Simulation summary

Task: estimate the SG4 result for Sn2Ge2Si3C in Pm (remark: doubtful: it includes the strain energy of another functional's geometry).
Answer: formation energy referenced to the R3m phases of Ge₄Si₃C and Sn₄Si₃C 22.29 meV atom⁻¹

Task: estimate the GFN1-xTB (tight binding) result for SnGe₃Si₃C in Pm (remark: doubtful: it includes the strain energy of another functional's geometry).
Answer: formation energy referenced to the R3m phases of Ge₄Si₃C and Sn₄Si₃C -120.0 meV atom⁻¹